We ran PBEsol on Mg3Sb2P4 [No. 215] and found that its density of states within about 0.4 eV of the Fermi energy is 0.245 states/eV per atom. When SnBiSbSe4 [No. 160] is calculated with r2SCAN+rVV10, the computed minimum direct energy gap is 0.303 eV. When Sn at the In position in corundum-type diindium trioxide (site fraction 1/16) is calculated with r²SCAN, the substitutional energy is 0.69 eV. We ran WC on the neutral Li interstitial in dipotassium monosulfide [No. 225] (24 atoms per supercell) and found that its computed width of the largest electronic gap close to EF is 2.140 eV and its computed energy of the lowest unoccupied state relative to the highest occupied state is 0.000 eV.